First-principles data

With HSE, we obtain for orthorhombic aluminum tantalum carbide Al2TaC2 (Immm) a volume per atom of 11.8 Å^3/atom.